First-principles data

Compound; Space group; Functional; d_min(P–first shell) [Å]; Longest center-to-vertex distance in the P coordination polyhedron [Å]
Ga4Al2N5P; Cm; r2SCAN meta-GGA; 2.201; 2.231